ZrCuSi2 (P4/nmm), (100) surface, 7.4 Å film | WC | work function φ 4.20 eV
AuGa2 (Fm-3m), (111) surface, 3.5 Å film | PBE | work function φ 4.20 eV